{"formula": "Yb2(CN2)3", "sg": "R-3c", "xc": "r2SCAN", "formation energy [eV/atom]": -0.7}
{"formula": "FrCr5Te8", "sg": "C2/m", "xc": "r²SCAN+rVV10", "formation energy [eV/atom]": -0.6}
{"formula": "La2C2Bi", "sg": "C2/c", "xc": "r2SCAN", "formation energy [eV/atom]": -0.6}
{"formula": "trigonal Br6 Ca1 In1 Pu1", "sg": "P-31c", "xc": "r²SCAN+rVV10", "formation energy [eV/atom]": -1.8}
{"formula": "trigonal Ga1 H1 Ra1 Sn1", "sg": "P3m1", "xc": "r²SCAN+rVV10", "formation energy [eV/atom]": -0.6}
{"formula": "Ni8RhIr2", "sg": "C2/m", "xc": "r2SCAN", "formation energy [eV/atom]": 0.0}
{"formula": "monoclinic Cu3 S2 Se2 Si1", "sg": "C2", "xc": "r2SCAN", "formation energy [eV/atom]": -0.4}
{"formula": "NaFeCmWO6", "sg": "P21", "xc": "r²SCAN+U", "formation energy [eV/atom]": -2.5}
{"formula": "rhombohedral F4 Tl3", "sg": "R-3m", "xc": "r2SCAN", "formation energy [eV/atom]": -1.9}
{"formula": "monoclinic Co3 Li4 Mg1 O8", "sg": "C2/m", "xc": "r²SCAN+U", "formation energy [eV/atom]": -1.8}
{"formula": "CsRb4Zn3F12", "sg": "Im-3m", "xc": "r2SCAN", "formation energy [eV/atom]": -2.6}
{"formula": "monoclinic ordered AgGa0.5Al1.5", "sg": "P21/m", "xc": "r2SCAN", "formation energy [eV/atom]": 0.1}
{"formula": "orthorhombic Fe1 Mn3", "sg": "Pmm2", "xc": "r2SCAN", "formation energy [eV/atom]": 0.1}
{"formula": "rhombohedral Ce3 K3 Pb1 S8", "sg": "R-3m", "xc": "r²SCAN+rVV10", "formation energy [eV/atom]": -1.8}
{"formula": "tetragonal Ag1 Ti2 V1", "sg": "P4/mmm", "xc": "r2SCAN", "formation energy [eV/atom]": 0.0}
{"formula": "tetragonal Al1 Ga6 Mg1", "sg": "P4/mmm", "xc": "r2SCAN", "formation energy [eV/atom]": 0.0}
{"formula": "tetragonal Ac1 Pd1 Si3", "sg": "I4mm", "xc": "r2SCAN", "formation energy [eV/atom]": -0.7}
{"formula": "monoclinic Cl6 Cu1 Hg1 Tl2", "sg": "C2/m", "xc": "r²SCAN+rVV10", "formation energy [eV/atom]": -1.0}
{"formula": "trigonal Ga2 Mg1 Pd2 Y1", "sg": "P-3m1", "xc": "r2SCAN", "formation energy [eV/atom]": -0.8}
{"formula": "tetragonal Hf1 Mn1 Nb1", "sg": "I4mm", "xc": "r2SCAN", "formation energy [eV/atom]": 0.0}
{"formula": "trigonal Ce2 H2 I1 P1", "sg": "P-3m1", "xc": "r2SCAN", "formation energy [eV/atom]": -1.3}
{"formula": "tetragonal B4 Ni1 Sc1", "sg": "I4/mmm", "xc": "r2SCAN", "formation energy [eV/atom]": -0.5}
{"formula": "tetragonal Cu1 Ge1 Ti1", "sg": "I4/mmm", "xc": "r2SCAN", "formation energy [eV/atom]": -0.5}
{"formula": "LaScPt2", "sg": "R-3m", "xc": "r2SCAN", "formation energy [eV/atom]": -1.2}